Calculated properties

formula & system & functional & remark & result \\
\hline
bare Si(100) surface with buckled (asymmetric) dimers ordered p(2×2) & reaction AlMe2(OiPr) → AlMe(OiPr)* + Me* (dissociative adsorption), 1.18 nm² supercell & r²SCAN+rVV10 & not checked against measurements & adsorption energy before reaction (negative if bound) -2.88 eV; reaction energy (from the separated reactants to the product) -3.48 eV; reaction energy (from the separated reactants to the product, at the best site found) -3.57 eV \\
alpha-cristobalite SiO$_2$ (101) surface, single silanol coverage 4.9 /nm² & reaction O-HfCl3* + NH3 → O-HfCl2(NH2)* + HCl (co-reactant's ligand exchange; following O-H* + HfCl4 → O-HfCl3* + HCl; the grafted Hf is bonded to one O and one OH of the surface), 1.63 nm² supercell & HSE06-D3(BJ)//r²SCAN+rVV10 & not checked against measurements & adsorption energy before reaction (negative if bound) -1.22 eV; reaction energy (from the separated reactants to the separated products) 0.88 eV; reaction energy (from the separated reactants to the separated products, at the best site found) 0.83 eV; reaction energy (from the separated reactants to the adsorbed products, before desorption) 0.52 eV; desorption energy of the gaseous product 0.36 eV \\